Compound	Symmetry	System	Functional	Remark	Result
C-type yttrium(III) oxide	-	Cu_Y defect, on the Y site with 6 O neighbours at a mean 2.28 Å, net spin 1 μB at charge -1 and 0 μB at charge -2	r2SCAN + one-dimensional multiphonon theory with HSE06 coupling	it has rearranged away from the named sites; depends on where the coupling is taken; such values missed their lab check badly, and real capture can be far faster	electron capture cross-section σn at room temperature via direct multiphonon emission, defect charge q = -1 before capture 5.2e-17 cm²
H interstitial near the Al₂O₃/In₀.₅Ga₀.₅As(110) interface	-	0.2 Å into the amorphous Al2O3 from interface 2, the lower (110) face of In0.5Ga0.5As against Al2O3, bonded to 1 As at charge +1, bonded to 1 Al + 1 Ga at charge -1	hybrid DFT (HSE06)	one site in one model; a metastable level; includes a wider rearrangement of the stack; the H stays a proton, with its electrons on the stack's own atoms; this method missed its lab check; includes rebonding	optical (vertical) defect level for charge 0 → -1, referenced to the valence band edge of In₀.₅Ga₀.₅As 1.34 eV; E_rel (q: 0 → -1, after the vertical transition) 1.32 eV; offset ΔQ of the potential energy minima in the configuration coordinate diagram, 0/-1 30.1 amu^½ Å
RuTi	Pm-3m	vacancy-assisted Be migration, on Ti's site, paired with a vacancy of Ti, rich limits set by the pure elements or spontaneous vacancies, ignoring other compounds	RPBE on r2SCAN geometries	the same calculation in r2SCAN missed its lab check; may not be converged with the cell's size; an upper bound; diffusion in real samples may be far faster	Q with thermal equilibrium vacancies (Ru-rich limit) 4.73 eV; Q with thermal equilibrium vacancies (Ti-rich limit) 6.22 eV
InGaZnO₄ (space group R3m) with 6.25% W substitution on the Ga sublattice (7.7×10²⁰ cm⁻³)	-	crystal with Ga and Zn in separate layers, periodic array of neutral dopants, at the undoped r2SCAN lattice, site symmetry 3m, no spin-orbit coupling	TASK on r2SCAN geometries	not checked against measurements; another form is close in energy, and other methods may prefer it	penetration of the Fermi level into the conduction band of the impurity-free host with as many electrons in a uniform positive background 0.925 eV